Simulation summary

r2SCAN run on Ti3Ge5As (C2) finished: lowest zone-centre optic mode frequency (negative when imaginary) = 106.7 cm-1